We ran HSE06@PBE on KRb2AsF6 (space group Fm-3m) and found that its calculated VBM–CBM gap is 5.95 eV.
When Cu2BiSb (space group P-6m2) (-2% biaxial strain in the (0001) plane) is calculated with GGA-PBE, the volume per atom is 20.4 Å³ per atom.
When a sheet of W2S3Se (on the lattice of Ti2S3Se) is calculated with HSE, the calculated VBM–CBM gap is 1.38 eV.
We ran GGA-PBEsol on Al12AgNiRh2 (space group I4/mmm) (at 4 GPa) and found that its DOS within ~0.4 eV of EF is 0.344 states/eV per atom.
When GaSc3O6 (space group R3) is calculated with GGA-PBEsol, the volume per atom is 11.1 Å³ per atom.
We ran GGA-PBE on PdPtSi2 (space group Pmc21) and found that its enthalpy of formation is -0.60 eV atom⁻¹.
We ran r²SCAN on cubic BaTiO3 (space group Pm-3m) (+1.2% biaxial strain in the (001) plane) and found that its average electron effective mass is 0.66 mₑ. When unstrained BaTiO3 (phase not stated) is measured, the electron mass is 10 m_e (smallest effective mass, slightly oxygen-deficient).
When SnSSe (space group P6_3mc) (+1.6% isotropic strain within the (0001) plane) is calculated with DFT-LDA, the volume per atom is 23.3 Å³ per atom.
When Pd4Au (space group R-3m) is calculated with EAM (force field) (remark: without LO-TO splitting), the maximum zone-center phonon frequency (no LO-TO splitting) is 202 cm^-1.
When Ca2BiNbO6 (space group Amm2) is calculated with SevenNet-0 (machine-learned potential), the incompressibility is 43 GPa.
When VZrHfN3 (space group Imm2) (-1% isotropic strain within the (001) plane) is calculated with GGA-PBEsol, the volume per atom is 10.6 Å³ per atom.
We ran PET-OMat-S+D3(BJ) (machine-learned potential) on mercury(I) sulfate (Hg2SO4) (space group P2/c) (-1% isotropic strain within the (001) plane) and found that its energy difference ΔE with respect to the unstrained lattice is 0.540 meV/atom and its mean in-plane normal stress in the tension-positive convention is -0.493 GPa.
When Al2YIn3N6 (space group Cm) is calculated with PET-OMAD-S (machine-learned potential), the G_Hill is 56.47 GPa, the VRH Young's modulus is 149.4 GPa, the Poisson's ratio (Hill) is 0.323, the speed of sound (longitudinal, polycrystalline) is 6.200 km/s, the polycrystalline transverse sound velocity is 3.169 km/s and the Debye temperature from elastic constants is 437.9 K.
When Ga2InScO6 (space group R3) is calculated with SevenNet-l3i5 (machine-learned potential), the G_Hill is 71.92 GPa, the VRH Young's modulus is 190.2 GPa, the elastic tensor component C11 is 302.7 GPa, the elastic tensor component C12 is 150.8 GPa, the elastic tensor component C13 is 114.9 GPa and the elastic tensor component C33 is 253.6 GPa.
When Cd2Mn2SeTe3 (space group P3m1) is calculated with SevenNet-l3i5 (machine-learned potential), the volume per atom is 25.4 Å³ per atom.
We ran LAK on CuW (space group P4/nmm) (+1.6% isotropic strain within the (100) plane) and found that its volume per atom is 14.7 Å³ per atom.
When CSi2O6 (space group C222) is calculated with GGA-PBEsol, the enthalpy of formation is -2.09 eV atom⁻¹.
When Sn7GeO8 (space group Cm) is calculated with rev-vdW-DF2, the hole effective mass (harmonic mean over directions) is 1.040 mₑ.
When Hg3CdSTe3 (space group Pmm2) (+2.25% strain along [100], no Poisson relaxation) is calculated with GGA-PBE, the ⟨dNN⟩ is 2.758 Å, the minimum distance from Te to its nearest neighbors is 2.857 Å and the distance from tellurium to the furthest atom in its first coordination sphere is 2.915 Å.
When Zn3SeTe2 (space group I-4m2) (-1.2% [001] uniaxial strain) is calculated with DFT-LDA, the calculated lowest direct bandgap is 0.948 eV.
We ran GGA-PBE on LaSbO4 (space group Cmc21) (remark: doubtful: it includes the strain energy of another functional's geometry) and found that its enthalpy of formation is -2.02 eV atom⁻¹.
We ran DFT-LDA on TaO2 (space group P63/mmc) and found that its DOS within ~0.2 eV of EF is 0.845 states/eV per atom.
When TaVS5 (space group Pm) (at 2.5 GPa) is calculated with DFT-LDA, the cell length a is 4.516 Å, the lattice constant b is 3.983 Å, the c-axis lattice parameter is 7.247 Å, the theoretical density is 5.002 g/cm^3, the ⟨dNN⟩ is 2.264 Å and the minimum distance from S to its nearest neighbors is 2.191 Å.
We ran GW (G0W0@PBEsol) on Sc2InAlN4 (space group I-4m2) (+1.6% biaxial strain in the (100) plane) and found that its calculated lowest direct bandgap is 2.843 eV.
When PbGa2Te4 (space group I-4m2) (at 3 GPa) is calculated with GGA-PBE, the DOS within ~0.2 eV of EF is 0.513 states/eV per atom.
We ran GGA-PBEsol on Cr3TiO6 (space group R3) (+2% [1-100] uniaxial strain) and found that its mean transverse normal strain is -0.693 %.
When Al3GaN4 (space group Pm) (+1% isotropic strain within the (010) plane) is calculated with GGA-PBEsol, the lowest optical phonon frequency at Γ (imaginary shown as negative) is 169.7 cm^-1, the ⟨ε∞⟩ is 4.901 and the polarization-averaged long-wavelength refractive index is 2.214.
When WSSe (space group P3m1) is calculated with GFN1-xTB (tight binding), the relative energy vs. P-6m2 ordering is 3.382 meV/atom.
We ran GGA-PBEsol on barium carbide (BaC2) (space group P6/mmm) and found that its volume per atom is 11.9 Å³ per atom.
When Au10SrBa (space group P6/mmm) (-1.6% [0001] uniaxial strain) is calculated with PBEsol+D3(BJ) (remark: doubtful: it includes the strain energy of another functional's geometry), the energy difference ΔE with respect to the unstrained lattice is 1.417 meV/atom.
When TaVO5 (space group Pmn21) (+1.6% biaxial strain in the (010) plane) is calculated with GGA-PBE (remark: doubtful), the minimum distance from O to its nearest neighbors is 1.607 Å and the distance from oxygen to the furthest atom in its first coordination sphere is 2.171 Å.
When cubic zirconium nitride is calculated with DFT-LDA, the enthalpy of formation is -2.21 eV atom⁻¹. In the lab, ZrN (Fm-3m) shows a formation enthalpy of -365.5 kJ/mol, or -1.894 eV/atom (298 K).